Calculated properties

platinum(IV) sulfide, Al(Pt) in a sheet, 25% Al substitution / HSE06 (remark: doubtful) / net spin magnetic moment per cell: 0.996 μB
WMoTeSe3, sheet / HSE06@PBE / calculated energy band gap: 1.9 eV
ZrTiS₃Se (P3m1), Cl(Se), 1 out of 4 / rev-vdW-DF2 (remark: doubtful) / substitution energy E_sub: -1.0 eV
Mg2Cl3Br (P-6m2), (11-20) surface, 6.5 Å film / PBE+D3(BJ) / calculated minimum direct energy gap: 3.084 eV